DFT results

| Crystal | Case | Method | Remark | Result |
|---|---|---|---|---|
| CH3C(O)CHC(CH2)O/Ru(10-11) | - | optB88-vdW//rev-vdW-DF2 | the same calculation in rev-vdW-DF2 missed its lab check | formation energy (gas-phase references: CH4, H2O, H2) 3.03 eV |
| bare (100) face of TiN | reaction Hf(NMe2)4 → C8H23HfN4* + H* (by C-H scission, on the surface's metal atoms; Hf(NMe2)4 = tetrakis(dimethylamido)hafnium) at a full inhibitor layer of aniline (bound by aniline → C6H6N* + ½ H2; 4.5 per nm²), 1.78 nm² cell, gas at 10 Pa | transition-state theory on optB88-vdW//r2SCAN+rVV10 | not checked against measurements; from a constrained structure, not a true saddle; its electronic state is in doubt; the final products' energy is unknown; with estimated vibrations | log10 of the net rate per site in s⁻¹ at 150 °C, ignoring competing reactions -37.5; log10 of the net rate per site in s⁻¹ at 250 °C, ignoring competing reactions -31.7; log10 of the net rate per site in s⁻¹ at 350 °C, ignoring competing reactions -27.8 |
| (-111) facet of monoclinic HfO2 hydroxylated to 2.3 terminal and 2.3 bridging OH sites per nm² | band of the Hf-O stretch of OH bonded to Hf and Zn (mixed with the skeletal bend at Zn bonded to C and two O; one mode per cell) at the reacting site after the step O-H* + ZnEt2 → O-ZnEt* + C2H6, 1.3 nm² cell | DFT (PBEsol) | such values missed their lab check in r2SCAN+rVV10; the product may have lower forms | harmonic frequency 468 cm^-1 |
| Pt(111) at a terrace loading of 0.9 F/nm² | etch step *PtF4 + *F → PtF5(g) (the Pt is an adatom, and takes F from the terrace), 1.07 nm² cell | transition-state theory on r2SCAN+rVV10 | not checked against measurements; its electronic state is in doubt; the products lie above the transition state | log10 of the rate constant for crossing the barrier from the initial state, in s⁻¹, at 25 °C -4.9; log10 of the rate constant for crossing the barrier from the initial state, in s⁻¹, at 250 °C 2.5; log10 of the rate constant for crossing the barrier from the initial state, in s⁻¹, at 600 °C 6.4 |
| CH3 on the Al-precovered (16.4 atoms nm⁻²), Al/Sc-terminated Al3Sc(111) surface | 1.16 nm² cell | rev-vdW-DF2 | the surface itself rearranges | smallest bond length between C of the adsorbate and Al of the surface 1.97 Å; C–H bond length in the adsorbate 1.10 Å |
| a 6-atom Ru cluster on Mo(110) | unreacted with the surface | DFT (PBEsol) | the same calculation in r2SCAN+rVV10 missed its lab check | energy of the heaped or upright form less the flat-lying form 1.55 eV |
| methylated amorphous SiO2 (a model of SiOCH), with 2.8 Si-CH3 and 1.4 OH per nm², carrying the product of C-H* + RuO4 → C-(RuO4·H)* | reaction RuO2(OH)(μ-O)* + H2 → (RuO2(OH)(μ-O)·H2)* (with its H-H bond parted), 1.45 nm² cell, gas at 10 Pa | transition-state theory on r2SCAN+rVV10 | not checked against measurements; a higher saddle may lie on the way; a spin crossing wasn't calculated; one patch of a glass that a learned potential made; the path was followed in a higher electronic state; the slab may have a lower form; with estimated vibrations | log10 of the net rate per site in s⁻¹ at 150 °C, ignoring competing reactions -12.4; log10 of the net rate per site in s⁻¹ at 250 °C, ignoring competing reactions -9.6; log10 of the net rate per site in s⁻¹ at 350 °C, ignoring competing reactions -7.6; log10 of the net rate per site in s⁻¹ at 450 °C, ignoring competing reactions -6.2 |
| SO2(ads) on clean Cu(111) | coverage 1.14 per nm², intact | vdW-DF2 | - | shortest S_ads–Cu_surf bond distance 2.46 Å |